{"compound": "orthorhombic bismuth rhodium telluride (BiRhTe)", "space_group": "Pbca", "method": "r2SCAN+rVV10", "cell volume per atom [Å^3/atom]": 23.7}
{"compound": "rhombohedral magnesium aluminum oxide (MgAl10O16)", "space_group": "R3m", "system": "temperature: 300, grain: 20", "method": "HSE06", "HSE06 BTE lattice thermal conductivity κL in the best-conducting direction at room temperature [W m⁻¹ K⁻¹]": 25.72, "mean lattice contribution to the thermal conductivity at room temperature with all elements monoisotopic (Boltzmann equation, HSE06) [W m⁻¹ K⁻¹]": 25.46, "fraction of the scattering of heat-carrying phonons arising from four-phonon (4ph) processes in an HSE06 Boltzmann transport calculation at room temperature [%]": 2.1, "Λ50 at room temperature (phonon BTE, HSE06) [nm]": 97.3, "HSE06 lattice thermal conductivity in the a direction at room temperature from the phonon BTE [W m⁻¹ K⁻¹]": 25.72, "HSE06 phonon thermal conductivity in the b direction at room temperature from Boltzmann transport theory [W m⁻¹ K⁻¹]": 25.72}
{"compound": "monoclinic lanthanum oxyorthosilicate", "method": "Boltzmann equation in r2SCAN", "ratio of coherence conductivity κc to total lattice thermal conductivity κL at room temperature (BTE with the r2SCAN functional) [%]": 15.45, "lattice thermal conductivity anisotropy κ_max/κ_min at room temperature (r2SCAN)": 1.4, "lattice thermal conductivity along the least conductive direction at room temperature (r2SCAN) [W m⁻¹ K⁻¹]": 2.65, "mean phonon Γ/ω (r2SCAN, 300 K) [%]": 2.6, "κl,avg (300 K, phonon BTE, r2SCAN) [W m⁻¹ K⁻¹]": 3.09}
{"compound": "hexagonal zirconium beryllium carbide (ZrBeC)", "space_group": "P63/mmc", "method": "r²SCAN", "net spin moment [μB/atom]": 0.00}
{"compound": "tetragonal La3Ti2Ge4N11", "space_group": "P4bm", "method": "HSE06, on the structure from r2SCAN, of the electrons alone, at long wavelengths", "birefringence Δn calculated with HSE06": 0.085, "HSE06 refractive index": 2.375}
{"compound": "tetragonal Ge4SiO4Se6", "space_group": "I-4", "method": "r²SCAN", "cell volume per atom [Å^3/atom]": 28.8}
{"compound": "orthorhombic thorium protactinium carbide (ThPa3C4)", "space_group": "Cmmm", "system": "spin-orbit: if heavy", "method": "Eliashberg theory (on r2SCAN's linear response, with PBEsol's spin-orbit correction)", "coherence length ξ of the defect-free superconductor from r2SCAN, with any correction for spin-orbit interaction [nm]": 22, "relative spread of the superconducting gap over the Fermi surface (r2SCAN, with any SOC correction) [%]": 73, "r2SCAN λ⟨ω²⟩ with spin-orbit correction where applied [meV²]": 693}
{"compound": "rutile niobium dioxide", "space_group": "P42/mnm", "method": "r2SCAN+rVV10, from the Fermi surface", "directionally averaged Drude plasma energy [eV]": 4.63}
{"compound": "monoclinic Y2AlTeSeBr3Cl2", "space_group": "C2", "method": "r²SCAN", "net spin moment [μB/atom]": 0.00}
{"compound": "orthorhombic tantalum tungsten silicide (TaW2Si6)", "space_group": "C222", "system": "(001) slab", "method": "r²SCAN", "work function [eV]": 4.46}
{"compound": "orthorhombic calcium zirconium oxide (Ca3Zr2O7)", "space_group": "Cmcm", "method": "r2SCAN+rVV10", "ρ_calc [g/cm^3]": 4.24, "signed distance to the hull of all other phases (positive above) [meV atom⁻¹]": 66, "crystal binding energy relative to isolated atoms [eV per atom]": 6.74}
{"compound": "Pb3Y2Si3O12", "space_group": "P63/m", "method": "r²SCAN", "K0 [GPa]": 80}
{"compound": "orthorhombic CuAsTe2", "space_group": "Pnma", "method": "HSE06+D3", "theoretical smallest valence-to-conduction band separation at the same k-point [eV]": 0.93, "ρ_calc [g/cm^3]": 6.51, "signed distance to the hull of all other phases (positive above) [meV atom⁻¹]": 56}
{"compound": "trigonal indium tin selenide (In2SnSe3)", "space_group": "P3m1", "method": "HSE06", "theoretical smallest valence-to-conduction band separation at the same k-point [eV]": 0.81, "theoretical SOC-corrected band gap [eV]": 0.76}
{"compound": "monoclinic TlNbO2F2", "space_group": "Pc", "method": "r2SCAN+rVV10", "K0 [GPa]": 59}
{"compound": "orthorhombic Rb2MnZr3O2F12", "space_group": "Imm2", "method": "r2SCAN+U+rVV10", "enthalpy of formation [eV per atom]": -3.67}